aqueous oxidation of the Si-Si bond of Si(OSiH3)2(SiH3)-SiH3 (a cluster model of silicon under its native oxide) by peracetic acid, 3 additional explicit water molecules, 1 M etchant, stepwise oxidation by ωB97M-V/SMD//B3LYP-D4 (remark: this method missed its lab check; the change with temperature is unreliable) => Gibbs energy of activation at 80 °C taken as the largest increase from the reactants or any preceding minimum 100.3 kJ mol⁻¹, log10 of the pseudo-first-order Eyring rate constant per bond in s⁻¹ at 80 °C and 1 mol/L etchant -2.0